Computed values

According to RPBE//rev-vdW-DF2, silicon-assisted abstraction MoO₂Cl₂* + Si* → MoO₂Cl* + SiCl* on Mo(110) precovered with 16.9 Si per nm² (surface cell area 1.12 nm²) (remark: the clean surface's value is doubtful) has a TS energy shift, covered minus clean surface, gas-referenced of 3.12 eV. At the RPBE//rev-vdW-DF2 level, the reaction Rh(C2H4)2(Cp)* → Rh(cyclo[CCHCHCHCH])(C2H4)2* + H* on Rh(111) precovered with 3.8 NH per nm² (1.57 nm² cell) shows a TS energy shift, covered minus clean surface, gas-referenced of 0.47 eV. According to rev-vdW-DF2, the reaction Ru(C2H5)Cp(CO)2* → Ru(C2H4)Cp(CO)2* + H* on Ru(0001) precovered with 5.0 C2H5 per nm² (surface cell area 1.59 nm²) (remark: this method missed its lab check on clean surfaces' barriers; the layer rearranges into a higher form than its reference, and a lower one may exist; the search may have missed a lower arrangement of the layer; it binds differently on the clean surface) has a TS energy shift, covered minus clean surface, gas-referenced of 2.10 eV.